DFT results

Crystal & Space group & Case & Theory & Binding energy of the complex (positive means attraction) for (Sr_{Hf}-Vac_{O})^{×} from Sr_{Hf}′′ + Vac_{O}^{••} [eV] & Binding energy of the complex (positive means attraction) for (Sr_{Hf}-Vac_{O})′ from Sr_{Hf}′′ + Vac_{O}^{•} [eV] & Binding energy of the complex (positive means attraction) for (Sr_{Hf}-Vac_{O})′′ from Sr_{Hf}′′ + Vac_{O}^{×} [eV] & Binding energy of the complex (positive means attraction) for (Sr_{Hf}-Vac_{O})′′′′ from Sr_{Hf}′′ + Vac_{O}′′ [eV] \\
\hline
polar orthorhombic HfO2 & No. 29 & Sr–vacancy defect pair (Sr_{Hf}–Vac_{O}) & DFT (r2SCAN) & 1.95 & 1.43 & 0.40 & 0.08 \\